DFT results

| compound | space group | case | theory | remark | result |
|---|---|---|---|---|---|
| beta-Si3N4 | P63/m | P on Si's site next to interstitial O, net spin 0 μB at charge +1 and 1 μB at charge 0, in a metastable form at charge 0 | DD-r2SCAN | the pair isn't bound at some charges; such values missed their lab check | vertical photoluminescence energy for electron capture at charge +1 0.82 eV; E_opt (vertical), electron photoionization to the conduction band from charge 0 4.30 eV; Eem for hole capture at q = 0 (vertical, if radiative) 2.65 eV; vertical photoionization energy for hole emission from charge state +1 6.13 eV |
| diffusion of the pair of substitutional B and a vacancy on Si sites along the (114)[1-10] symmetric tilt grain boundary in C11b WSi2 | - | - | RPBE | not checked against measurements | energy of the defect at the boundary minus that of the same defect in bulk WSi₂ -2.73 eV |